Q: What does r2SCAN+rVV10 give for UHSeS [R3m]?
A: The magnitude of m$_s$(U) with SOC is 0.87 μ_B and the net spin moment with SOC is 0.94 μB per formula unit.